Simulation summary

DFT-HSE06 predicts that Gd substituting for V in CaV2O5 (Pmmn) (1 in 8) (remark: doubtful) has a largest spin moment on one atom of 6.843 μB. vdW-DF-cx gives Br on the Se site in a sheet of Pd2Te2SeS (1 in 4) a density of states within about 0.4 eV of the Fermi level of 0.476 states/eV per atom.